V2Au3P3 [P-6m2] by r²SCAN+rVV10 → atomic volume 15.5 A^3/atom
chalcopyrite CdSnSb2 by r²SCAN+rVV10 → atomic volume 34.4 A^3/atom
Ga2CrO5 [P63/mmc] by r²SCAN+U → atomic volume 10.8 A^3/atom
La2Pd2O7 [Fd-3m] by r2SCAN meta-GGA → atomic volume 13.2 A^3/atom
Tl2Hg3PoTe3 [P-1] by r²SCAN+rVV10 → atomic volume 32.7 A^3/atom
Sr2Co2ScN3 [C2/m] by r2SCAN meta-GGA → atomic volume 15.5 A^3/atom
Ca2SnS4 [I-42m] by r²SCAN+rVV10 → atomic volume 25.1 A^3/atom
Hg3Bi2P4 [P1] by r²SCAN+rVV10 → atomic volume 25.1 A^3/atom
Cu3AlO6 [P-1] by r2SCAN meta-GGA → atomic volume 11.2 A^3/atom
LaBiFe2O6 [Pmc21] by r2SCAN meta-GGA → atomic volume 12.1 A^3/atom
MgGe2Se5 [Cc] by r²SCAN+rVV10 → atomic volume 27.7 A^3/atom
KBaRuF6 [I-4] by r2SCAN meta-GGA → atomic volume 15.5 A^3/atom